DFT results

free-standing HfO2 slab (parent phase: polar orthorhombic Pca21, orientation: (001), cation layers: 6), polar along c, each face carrying 3 H2O per 26 Å² cell, with 1 H⁺ fewer on the positive face and 1 more on the negative face
functional: HSE06 on r2SCAN+rVV10 geometries
remark: not checked against measurements; the lowest empty level may be a vacuum state; some molecules are loosely bound and turn easily; sensitive to the arrangement of H; the k-mesh can miss a band edge
electron affinity (polarization's positive face): 1.89 eV
electron affinity (polarization's negative face): 0.64 eV
calculated band gap (counting any surface states): 5.27 eV

freestanding anatase-phase (I41/amd) TiO2 nanosheet with (112) faces and 4 cation layers, bare surfaces
functional: one-shot HSE06 on r2SCAN+rVV10 orbitals and geometries
remark: not checked against measurements; one-shot gaps come out too wide in this compound; the k-mesh can miss a band edge
electron affinity (mean of both faces): 4.46 eV
calculated band gap (counting any surface states): 4.46 eV

free-standing Hf0.5Zr0.5O2 slab (parent phase: polar orthorhombic Pca21, orientation: (010), cation layers: 4), spontaneous polarization along c, Hf/Zr/Hf/Zr plane sequence, bare slab
functional: one-shot HSE06 on r2SCAN+rVV10 orbitals and geometries
remark: not checked against measurements; the k-mesh can miss a band edge
electron affinity (from the bulk band edge, mean of both faces): 2.67 eV

vacuum-separated ZrO2 (-111) slab containing 5 cation layers and constructed from the monoclinic structure (space group P21/c), 1 O removed per 44 Å² of each surface, with 2 F added in place of each
functional: r2SCAN+rVV10
remark: not checked against measurements; the k-mesh can miss a band edge
electron affinity (from the bulk band edge, mean of both faces): 3.20 eV

a free-standing (100) film of 6 cation layers cut from θ (C2/m) Al2O3, indexed on a 11.8 × 2.9 × 5.6 Å cell, 2×1 cell, with 2 HCl taken up on each face per 33 Å² cell
functional: one-shot HSE06 on r2SCAN+rVV10 orbitals and geometries
remark: not checked against measurements; some molecules are loosely bound and turn easily; sensitive to the arrangement of H; the k-mesh can miss a band edge
electron affinity (from the bulk band edge, mean of both faces): 3.28 eV